DFT results

Crystal, Space group, System, Functional, Electron affinity (EA) [eV]
C, "Fd-3m, no. 227", "(111) facet, 10.3 Å film, hydrogen-capped", RPBE+D3, 0.88